Computed values

Compound	Space group	Case	Functional	Remark	Result
ordered Mg0.5Zn0.5Se	Pmn21, No. 31	-	DFT-PBEsol	-	lowest optical phonon at the zone centre (negative if imaginary) 33.23 cm⁻¹; mean electronic relative permittivity 5.804; mean lattice thermal conductivity at 300 K 4.549 W/(m K); mean lattice thermal conductivity at 300 K with a single isotope of each element 4.651 W/(m K); long-wavelength refractive index (mean over directions) 2.409
Fr6H2BrCl3	Cm, No. 8	-	DFT-PBEsol	-	lowest optical phonon at the zone centre (negative if imaginary) 21.37 cm⁻¹; mean electronic relative permittivity 2.898; long-wavelength refractive index (mean over directions) 1.702
LaThN2I	P21/m, No. 11	under an applied pressure of 3 GPa	MACE-MPA-0 (machine-learned potential)	-	lowest optical phonon at the zone centre (negative if imaginary) 41.50 cm⁻¹
Cu2ZnBr4	P-42m, No. 111	under an applied pressure of 4.5 GPa	DFT (r2SCAN)	-	lowest optical phonon at the zone centre (negative if imaginary) 41.78 cm⁻¹
PdNi4Zn5	P4/mmm, No. 123	-	MACE-MPA-0 (machine-learned potential)	doubtful: it relaxed to a cell whose proportions differ from the given one's by over 8%	lowest optical phonon at the zone centre (negative if imaginary) 69.74 cm⁻¹
InAl2PAs2	I-4m2, No. 119	under an applied pressure of 2 GPa	DFT-PBEsol	-	lowest optical phonon at the zone centre (negative if imaginary) 59.22 cm⁻¹; mean lattice thermal conductivity at 300 K 16.03 W/(m K); lattice thermal conductivity across the c axis at 300 K 18.72 W/(m K); mean lattice thermal conductivity at 300 K with a single isotope of each element 16.05 W/(m K)
AgMg2GaO4	I-42m, No. 121	sheared by +1.12% between the [001] and [100] axes	hybrid DFT (HSE06)	-	lowest optical phonon at the zone centre (negative if imaginary) 90.59 cm⁻¹
ScAgGa	P-6m2, No. 187	ε_[1-100] = -0.75%, uniaxial	DFT-PBEsol	-	lowest optical phonon at the zone centre (negative if imaginary) 93.05 cm⁻¹
BaAg2SiS4	I222, No. 23	-	SevenNet-0 (machine-learned potential)	-	lowest optical phonon at the zone centre (negative if imaginary) 39.47 cm⁻¹
TaIr5	Cmmm, No. 65	-0.75% (001) biaxial strain	hybrid DFT (HSE06)	-	lowest optical phonon at the zone centre (negative if imaginary) 116.3 cm⁻¹
D019 WCo3	P63/mmc	-3% biaxial strain in the (0001) plane	HSEsol	doubtful	lowest optical phonon at the zone centre (negative if imaginary) 119.8 cm⁻¹
CuSnS3	R-3, No. 148	under uniaxial strain of -2.25% in the [0001] direction, other dimensions fixed	rVV10	-	lowest optical phonon at the zone centre (negative if imaginary) 54.66 cm⁻¹
Au2ZnSiO4	I-4, No. 82	constrained to the Ag2ZnSiO4 lattice	DFT-PBEsol	-	lowest optical phonon at the zone centre (negative if imaginary) -112.8 cm⁻¹
ordered In0.8Ga0.2P	I-4, No. 82	ε_[100] = -1.5%, uniaxial	DFT (r2SCAN)	-	lowest optical phonon at the zone centre (negative if imaginary) 80.14 cm⁻¹
ordered In0.5Ga0.5S	R3m, No. 160	ε_[0001] = +0.5%, uniaxial	rVV10	-	lowest optical phonon at the zone centre (negative if imaginary) 21.56 cm⁻¹
Li2CdSnS4	I-42m, No. 121	(001) biaxial strain, ε∥ = +3%, ε⊥ = 0	DFT-PBEsol	-	lowest optical phonon at the zone centre (negative if imaginary) 71.25 cm⁻¹; mean electronic relative permittivity 5.258; long-wavelength refractive index (mean over directions) 2.293; birefringence (extraordinary less ordinary index) -0.127